| formula | symmetry | theory | distance from yttrium to the furthest atom in its first coordination sphere [Å] |
|---|---|---|---|
| YSc3AlN5 (yttrium scandium aluminum nitride) | No. 44 | DFT (r2SCAN) | 2.381 |